Computed values

compound & space group & case & theory & remark & lattice thermal conductivity perpendicular to the c axis at 300 K [W m-1 K-1] & c-axis lattice thermal conductivity κ_L at 300 K [W m-1 K-1] \\
\hline
ZnInGaO4 & R3m & Na on Ga's site, ordered model, charge -2, no free-carrier scattering, 1e20 defects/cm³ & PBEsol (partly with r²SCAN force constants) + T-matrix and Boltzmann transport & the same calculation in r2SCAN missed its lab check on dopants that give free carriers; the defect's scattering is probably a little low; the real, disordered material conducts heat much less well & 21.5 & 16.2 \\